According to HSE06@PBE, Al2Ga2P2AsSb [Cm] has a theoretical smallest direct gap of 1.243 eV.

According to DFT-PBEsol, Cu5Ni2 [No. 12] has a formation energy of 0.0 eV per atom.

According to SCAN, Zn5CdO6 [No. 146] has a theoretical widest gap near the Fermi level of 0.837 eV and a theoretical gap between filled and empty levels of 0.837 eV.

According to DFT (LDA), a phosphorus atom occupying an oxygen lattice site (P_O) in rutile tin(IV) oxide (under +2% of biaxial strain in the (001) plane, 1 in 16) has a net spin moment of the cell of 0.926 μB and a largest spin moment on one atom of 0.575 μB.